crystal	space group	functional	density of states at the Fermi level [per eV per atom]
HfTiNb14	Cmmm	r2SCAN meta-GGA	1.46